Computed values

formula & case & functional & remark & result \\
\hline
unsupported (100) nanosheet comprising 6 cationic layers of m-ZrO$_{2}$ (P21/c) & NH-for-O exchange at a coverage of 2 per 28 Å² on each surface & HSE06 on r2SCAN+rVV10 geometries & this method missed its lab check; sensitive to the arrangement of H; the k-mesh can miss a band edge & ionization energy from the bulk VBM averaged over both surfaces 6.82 eV \\
a free-standing (001) film of 6 cation layers cut from polar orthorhombic (Pca21) HfO2 & polar axis c, with 1 HF taken up on each face per 26 Å² cell, faces named by its polarization as cut & HSE06 on r2SCAN+rVV10 geometries & not checked against measurements; the film left that phase as it relaxed, and what it became depends on the search; sensitive to the arrangement of H; the k-mesh can miss a band edge & surface ionization energy at the positive end of the polarization 8.11 eV; ionization potential of the negatively polarized surface 7.00 eV; electron affinity of the positive polar surface 2.68 eV; E$_{vac}$ − E$_{CBM}$ at the negative polar face 1.57 eV; calculated band gap E$_{g}$ (counting any surface states) 5.43 eV \\